Computed values

| Compound | Symmetry | Theory | Calculated band gap, with any spin-orbit shift, less the depth of the self-trapped hole's level [eV] |
|---|---|---|---|
| K8Zn4Ge4O15(O2) | P2_1 | derived from HSE06, and from the study of self-trapping (r²SCAN, with the carrier's self-interaction removed), with any spin-orbit correction | 1.76 |
| Na7Mg8CdOF23 | Pm | derived from HSE06, and from the study of self-trapping (r²SCAN+rVV10, with the carrier's self-interaction removed), with any spin-orbit correction | 2.00 |
| Hf7O13(TeO3) | P1 | derived from HSE06, and from the study of self-trapping (r²SCAN, with the carrier's self-interaction removed), with any spin-orbit correction | 2.86 |
| Ca2BiTaO6 | R3 | derived from HSE06, and from the study of self-trapping (r²SCAN, with the carrier's self-interaction removed), with any spin-orbit correction | 2.86 |